First-principles data

formula, symmetry, case, functional, result
Ag3BiSe4, Pmn21, "As substituting for Se (site 1 of 3), 1 in 16", DFT-PBEsol, "near-Fermi-level density of states (DOS, window half-width ≈ 0.4 eV) 0.593 states/eV per atom"
TiNb5Mo6(001) surface, "Immm, orthorhombic", 20.3 Å thick, vdW-DF3-opt2, "near-Fermi-level density of states (DOS, window half-width ≈ 0.2 eV) 0.868 states/eV per atom"
WRu2, "I41/amd, tetragonal", -, hybrid DFT (HSE06), "near-Fermi-level density of states (DOS, window half-width ≈ 0.4 eV) 0.564 states/eV per atom"
ordered PtS0.75Te1.25, "P3m1, trigonal", "neutral point defect V_S (site 2 of 3), 36-atom simulation cell, with respect to the elemental phases", rVV10, formation energy E_f 1.51 eV